* Pd4AuSn (No. 12), [001] axis strained uniaxially by -1.5%: r²SCAN+SOC average volume per atom 16.0 A^3/atom